DD-PBE0 on HSE06 geometries run on hafnium zirconium oxide (HfZrO4) in Pc, Ta substitutional on Hf neighboring an Y substitutional on Hf (Ta_Hf–Y_Hf), polar orthorhombic phase, Hf and Zr in alternate (001) planes, charge +1, spin 1/2, about C1 symmetry, nucleus: Zr with 7 O at 2.04 to 2.26 Å, 3.13 Å from the atom with the most spin (remark: a lower, rearranged state exists; the isotropic part lacks core polarization) finished: axial ⁹¹Zr hyperfine coupling b (A∥ = a + 2b) = -0.31 MHz
rev-vdW-DF2 run on (0001) face of beta-Si3N4 carrying 6.0 NH2 sites and 6.0 NH sites per nm², band of the free N-H stretch of hydrogen-bonded NH2 bonded to Si (one mode per cell) at the reacting site before the step N-HfCl(NH2)2* + NH3 → N-Hf(NH2)3* + HCl (earlier: HfCl4 binds at N-H and loses Cl as HCl, then NH3 replaces the grafted group's Cl with NH2, releasing HCl (twice)), lateral cell size 1.5 nm² finished: mean length of the stretching bonds = 1.022 Å
RPBE run on Mo diffusion along the coincidence interface of Ru(0001) with Ta-terminated WC-type TaN(0001), commensurate 16:13 interface supercell, rotated 13.9°, TaN strained 2.2%/2.2% (remark: the same calculation in r2SCAN missed its lab check; an idealized interface; metastable, as the host can rebuild around the defect) finished: migration barrier of the pair of substitutional Mo and a vacancy on Ru sites (along [2-1-10]) = 2.59 eV, migration barrier of the pair of substitutional Mo and a vacancy on Ru sites (along [01-10]) = 2.59 eV
rev-vdW-DF2 run on CH3CHOH adsorbed on a (111) rhodium surface already carrying 1.9 acetylacetonate groups per square nanometer, 1.57 nm² cell, acac: acetylacetonate finished: net Bader charge on the adsorbate = -0.05 e, work function change on adsorption = -0.08 eV, highest harmonic wavenumber of the adsorbate = 3005 cm-1
PBEsol ΔSCF on r²SCAN geometries run on orthorhombic-phase Hf0.5Zr0.5O2 with TiN(111) top and bottom electrodes and 5.6 O atoms added per nm², Ti atom (bonded to 4 N at 2.05 to 2.13 Å and 2 O at 2.14 to 2.21 Å; bonded to the added N; in the electrode's outer plane that the polarization points towards) at interstitial N (1.5 Å outside the electrode's outer plane that the polarization points towards) in a stack (remark: atoms' shifts narrowly missed their lab check; one small model of the interface; the oxide has a head-to-head domain wall; includes a wider rearrangement of the stack) finished: core-level Ti 2p binding-energy shift (relative to the same atom without the defect) = -0.02 eV, initial-state part of the Ti 2p shift (relative to the same atom without the defect) = -0.12 eV, final-state (screening) part of the Ti 2p shift (relative to the same atom without the defect) = 0.10 eV
PBEsol ΔSCF on r²SCAN+rVV10 geometries run on F-covered Si(100)-p(2×1) with all dimers doubly occupied (one F per dimer Si), C atom (bonded to H, 2 C and O) of intact adsorbed AlMe2(OiPr), 0.85 nm⁻² coverage (remark: not checked against measurements; at best metastable, as a reacted form is lower; less sure, as electrons probably drifted into a level that the hole pulls down) finished: core-level C 1s binding-energy shift (relative to C bonded to H, O and 2 C in gaseous AlMe2(OiPr)) = 0.83 eV
TASK run on interstitial O near the interface of SiO2 on Si3N4, 0.5 Å into the amorphous SiO2 from interface 2, bonded to 2 Si at charge +2, bonded to 2 Si at charge -2 (remark: one site in one model; one charge is only metastable; includes a wider rearrangement of the stack; the defect moves or rebonds away from this site; not converged with the cell's size; the same calculation in HSE06 missed its lab check) finished: transition level above valence band of amorphous Si3N4 (+2/+1) = -0.23 eV
harmonic transition-state theory on r²SCAN+rVV10//rev-vdW-DF2 run on reaction Ru(hfac)2(CO)2* → Ru(hfac)(CO)2* + hfac* on Ru(0001) precovered with 3.8 NH per nm², 1.59 nm² cell, hfac: hexafluoroacetylacetonate (remark: the same calculation in rev-vdW-DF2 missed its lab check on clean surfaces' barriers; any barrier to entering the layer is left out; DFT didn't follow the whole path; may be too fast, as any rise to the separated fragments isn't counted) finished: log10 of the reaction probability per collision from the gas (300 °C, if the layer doesn't block it) = 0.0
HSE06-D3//r²SCAN+rVV10 run on Hf(OtBu)4 adsorbed on Si0.5Ge0.5(100)-(2×1), with one H on each dimer atom, coverage 0.41 per nm², intact (remark: not checked against measurements; one random arrangement of the alloy) finished: adsorption energy (negative if bound) = -0.89 eV
RPBE//r²SCAN+rVV10 run on initially bare Co(0001), after adsorbing 9.5 Cl per nm², reaction Cl(g) → Cl(surface), 0.63 nm² cell (remark: r2SCAN+rVV10 missed its lab check) finished: mean reaction energy (from zero up to this coverage) = -2.68 eV
optB88-vdW//rev-vdW-DF2 run on Al(C2H5)–aminoalkoxide bond scission, Al(C2H5)(dmap)* → Al(C2H5)* + dmap*, on the aluminum-terminated NiAl(100) surface, dmap: 1-dimethylamino-2-propoxide (remark: the same calculation in rev-vdW-DF2 missed its lab check) finished: activation barrier from the adsorbed reactant = 0.40 eV
LAK on r²SCAN geometries run on amorphous In-Ga-Zn oxide (In:Ga:Zn = 5:1:3), O atom (bonded to 1 In, 1 Ga and 2 Zn; 3.01 Å from the defect) at interstitial H (charge -1; as a hydroxyl; nearest metals Zn at 2.4 Å, Zn at 2.5 Å, In at 2.7 Å, In at 3.0 Å and Zn at 3.1 Å) (remark: such values missed their lab check; a learned potential made the glass; it may ionize in a larger cell; metals trap two of the electrons, and in HSE06 such forms are almost never as stable as charge +1) finished: quadrupole coupling C_Q of ¹⁷O = 2.88 MHz